| formula | system | method | remark | ETS(covered) − ETS(clean), both relative to the gas phase [eV] |
|---|---|---|---|---|
| reaction Ru(cymene)(tmm)* + O* → Ru(CH2C(CH)CH2)(cymene)* + OH* on Ru(0001) precovered with 7.5 O per nm² | 1.59 nm² cell, cymene: p-cymene, tmm: trimethylenemethane | r2SCAN+rVV10//rev-vdW-DF2 | the same calculation in rev-vdW-DF2 missed its lab check on clean surfaces' barriers; the clean surface's cell may differ in width | 0.68 |